First-principles data

The point defect Re$_{\mathrm{Hf}}$ in tetragonal strontium hafnate [I4/mcm, no. 140] (site fraction 1/8) was studied in HSE06, where its calculated max. energy gap near E$_{F}$ equals 2.875 eV, its calculated gap between the highest occupied and lowest unoccupied levels equals 2.875 eV and its total spin moment m$_{s}$ of the cell equals 3 Bohr magnetons. Experimentally, undoped SrHfO3 (cubic perovskite, Pm-3m) has a band gap of 6.1 eV. CdHg$_{2}$S$_{2}$Se [C2, no. 5] was studied in PBEsol0, where its calculated max. energy gap near E$_{F}$ equals 2.286 eV and its calculated gap between the highest occupied and lowest unoccupied levels equals 2.286 eV. LiNi2IO6 [R3] was studied in r²SCAN, where its calculated max. energy gap near E$_{F}$ equals 0.818 eV and its calculated gap between the highest occupied and lowest unoccupied levels equals 0.818 eV. Within HISS, the point defect Sn$_{\mathrm{S}}^{0}$ (site 4 of 6) in Mo$_{2}$S$_{6}$Sn [P3m1, no. 156] (calculated in a cell of 36 atoms) is found to have a calculated max. energy gap near E$_{F}$ of 0.256 eV and a calculated gap between the highest occupied and lowest unoccupied levels of 0.256 eV. Within HSE06+D3(BJ), the point defect Ti$_{\mathrm{Bi}}$ (7-fold site) in Bi$_{2}$F$_{2}$OS [Pmc2$_{1}$, no. 26] (site fraction 1/8) is found to have a calculated max. energy gap near E$_{F}$ of 1.947 eV, a calculated gap between the highest occupied and lowest unoccupied levels of 0.869 eV, a total spin moment m$_{s}$ of the cell of 1 Bohr magnetons and a largest single-site spin moment (m$_{max}$) of 0.229 Bohr magnetons. Within HISS, the point defect Ag$_{\mathrm{Ca}}$ (6-fold site) in double perovskite calcium orthotellurate (site fraction 1/12) is found to have a calculated max. energy gap near E$_{F}$ of 3.100 eV, a calculated gap between the highest occupied and lowest unoccupied levels of 2.551 eV, a total spin moment m$_{s}$ of the cell of 1 Bohr magnetons and a largest single-site spin moment (m$_{max}$) of 0.605 Bohr magnetons. Within HSE06, the point defect V$_{\mathrm{F}}^{0}$ in alpha-PbO2-type manganese difluoride (calculated in a cell of 24 atoms) is found to have a calculated max. energy gap near E$_{F}$ of 2.259 eV, a calculated gap between the highest occupied and lowest unoccupied levels of 1.272 eV, a total spin moment m$_{s}$ of the cell of 1 Bohr magnetons and a largest single-site spin moment (m$_{max}$) of 4.509 Bohr magnetons. As measured, undoped MnF2 (rutile, P42/mnm) has a band gap of 9.0 eV. Within DD-r2SCANH, the point defect V$_{\mathrm{Br}}^{0}$ (2-fold site) in tellurium tetrabromide [C2/c, no. 15] (calculated in a cell of 30 atoms) (remark: doubtful) is found to have a calculated max. energy gap near E$_{F}$ of 2.128 eV. Within DD-RSH-CAM, Ge$_{5}$Nb$_{4}$Pt$_{5}$ [P1, no. 1] is found to have a calculated max. energy gap near E$_{F}$ of 1.146 eV and a calculated gap between the highest occupied and lowest unoccupied levels of 1.146 eV. Within HISS, MgCd3S3Te [Cm] is found to have a calculated max. energy gap near E$_{F}$ of 1.845 eV and a calculated gap between the highest occupied and lowest unoccupied levels of 1.845 eV. The point defect V$_{\mathrm{In}}^{0}$ (site 2 of 2) in GaIn$_{3}$N$_{6}$Sc$_{2}$ [C2/m, no. 12] (calculated in a cell of 36 atoms) was studied in PBEsol (remark: doubtful: the cells may differ in a second way, such as a distortion that only some of them made, so their differences needn't come from the stated change), where its calculated max. energy gap near E$_{F}$ equals 1.026 eV and its calculated gap between the highest occupied and lowest unoccupied levels equals 0.000 eV. In$_{8}$S$_{2}$Se$_{5}$Te [P3m1, no. 156] was studied in HSE06+D3(BJ), where its calculated max. energy gap near E$_{F}$ equals 0.965 eV and its calculated gap between the highest occupied and lowest unoccupied levels equals 0.965 eV. The point defect In$_{\mathrm{Ga}}^{0}$ in Al$_{2}$GaInN$_{4}$ [Amm2, no. 38] (calculated in a cell of 32 atoms) was studied in PBEsol, where its calculated max. energy gap near E$_{F}$ equals 1.594 eV and its calculated gap between the highest occupied and lowest unoccupied levels equals 1.594 eV. The point defect Bi$_{\mathrm{Pb}}$ in O$_{5}$PbSr$_{4}$ [I4, no. 79] (site fraction 1/4) was studied in TASK, where its calculated max. energy gap near E$_{F}$ equals 2.398 eV and its calculated gap between the highest occupied and lowest unoccupied levels equals 0.000 eV. The point defect V$_{\mathrm{P}}^{0}$ (site 1 of 5) in AsB$_{6}$P$_{5}$ [Cm, no. 8] (calculated in a cell of 24 atoms) was studied in DSH (remark: doubtful: the cell, or its vacuum, may be too small for this result), where its calculated max. energy gap near E$_{F}$ equals 1.556 eV and its calculated gap between the highest occupied and lowest unoccupied levels equals 1.556 eV. Within HSE06, the point defect V$_{\mathrm{Te}}^{0}$ (site 3 of 3) in Cd$_{8}$S$_{5}$Te$_{3}$ [Cm, no. 8] (calculated in a cell of 32 atoms) is found to have a calculated max. energy gap near E$_{F}$ of 1.218 eV and a calculated gap between the highest occupied and lowest unoccupied levels of 1.218 eV. Within HSE06, Pb$_{4}$S$_{3}$Se [Fmm2, no. 42] is found to have a calculated max. energy gap near E$_{F}$ of 0.758 eV and a calculated gap between the highest occupied and lowest unoccupied levels of 0.758 eV. Within r²SCAN, CaHf$_{2}$O$_{6}$Sr [Imm2, no. 44] is found to have a calculated max. energy gap near E$_{F}$ of 4.703 eV and a calculated gap between the highest occupied and lowest unoccupied levels of 4.703 eV. A neutral Mn vacancy in Fr2MnCl4 [I4/mmm] (28-atom cell) was studied in HSE06, where its calculated max. energy gap near E$_{F}$ equals 2.082 eV, its calculated gap between the highest occupied and lowest unoccupied levels equals 1.565 eV, its total spin moment m$_{s}$ of the cell equals 3 Bohr magnetons and its largest single-site spin moment (m$_{max}$) equals 4.598 Bohr magnetons. The point defect Si$_{\mathrm{Ga}}$ in GaIn$_{2}$P$_{2}$Sb [Imm2, no. 44] (site fraction 1/5) was studied in HSE06, where its calculated max. energy gap near E$_{F}$ equals 0.978 eV and its calculated gap between the highest occupied and lowest unoccupied levels equals 0.000 eV. GeSe$_{4}$Sr$_{3}$ [Pmn2$_{1}$, no. 31] was studied in AM05, where its calculated max. energy gap near E$_{F}$ equals 2.030 eV and its calculated gap between the highest occupied and lowest unoccupied levels equals 2.030 eV. The point defect C$_{\mathrm{P}}$ (next to 3 Al and 1 In) in Al$_{3}$AsInP$_{3}$ [Amm2, no. 38] (site fraction 1/12) was studied in HSE06, where its calculated max. energy gap near E$_{F}$ equals 1.023 eV and its calculated gap between the highest occupied and lowest unoccupied levels equals 0.000 eV. Within M08-SO, Cd$_{8}$Se$_{7}$Te [Pm, no. 6] is found to have a calculated max. energy gap near E$_{F}$ of 2.787 eV and a calculated gap between the highest occupied and lowest unoccupied levels of 2.787 eV. Within LDA, the point defect V$_{\mathrm{O}}^{0}$ (next to 2 Zr) in Ba$_{3}$O$_{9}$TiZr$_{2}$ [P$\bar{3}$m1, no. 164] (calculated in a cell of 30 atoms) is found to have a calculated max. energy gap near E$_{F}$ of 2.119 eV and a calculated gap between the highest occupied and lowest unoccupied levels of 0.000 eV. Within HSE06, P substituting for N (site 3 of 3) in Mg3MoN4 [Pmn21] (1 in 16) is found to have a calculated max. energy gap near E$_{F}$ of 3.215 eV and a calculated gap between the highest occupied and lowest unoccupied levels of 3.215 eV. The point defect Cd$_{\mathrm{Sc}}$ in KO$_{6}$ScTi$_{2}$ [C2/c, no. 15] (site fraction 1/4) was studied in PBEsol, where its calculated max. energy gap near E$_{F}$ equals 3.255 eV and its calculated gap between the highest occupied and lowest unoccupied levels equals 0.000 eV. Within RS-DDH, the point defect Sr$_{\mathrm{La}}$ in Ba$_{2}$LaO$_{6}$Ta [C2/m, no. 12] (site fraction 1/4) (remark: doubtful: the k-mesh, or the interpolation on it, may be too coarse) is found to have a calculated max. energy gap near E$_{F}$ of 4.832 eV and a calculated gap between the highest occupied and lowest unoccupied levels of 0.431 eV. Within DD-PBE0+SOC, Hf3S4Se2 [P31m] is found to have a calculated max. energy gap near E$_{F}$ of 1.425 eV and a calculated gap between the highest occupied and lowest unoccupied levels of 1.425 eV. A neutral Mn interstitial in SrMnTeO6 [P312] (27-atom cell) was studied in HSE06 (remark: doubtful), where its calculated max. energy gap near E$_{F}$ equals 1.439 eV. The point defect Hg$_{\mathrm{Zn}}^{0}$ (site 2 of 2) in Cd$_{2}$HgS$_{5}$Zn$_{2}$ [Cm, no. 8] (calculated in a cell of 30 atoms) was studied in HSE06, where its calculated max. energy gap near E$_{F}$ equals 1.850 eV and its calculated gap between the highest occupied and lowest unoccupied levels equals 1.850 eV. The point defect Br$_{\mathrm{Se}}$ (4-fold site) in Bi$_{2}$O$_{10}$Se$_{3}$ [C2/c, no. 15] (site fraction 1/6) was studied in r²SCAN, where its calculated max. energy gap near E$_{F}$ equals 3.714 eV and its calculated gap between the highest occupied and lowest unoccupied levels equals 0.000 eV. Within HSE06, the point defect Co$_{\mathrm{Hf}}$ in CdI2-type hafnium disulphide (site fraction 1/9) is found to have a calculated max. energy gap near E$_{F}$ of 1.696 eV and a calculated gap between the highest occupied and lowest unoccupied levels of 0.000 eV. Experiment gives undoped HfS2 (P-3m1) a band gap of 1.96 eV (indirect).